Calculated properties

DFT-r2SCAN predicts that oxygen interstitial (O_i) in low-density amorphous InGaZnO4, density 5.24 g/cc (charge -2, as an oxide ion, with O bonded to Ga at 1.84 Å, Zn at 1.90 Å, In at 2.14 Å) (remark: a learned potential made the glass) has a highest harmonic frequency from a partial Hessian of the defect atoms only of 652 1/cm and a Bader partial charge on that oxygen of -1.30 e.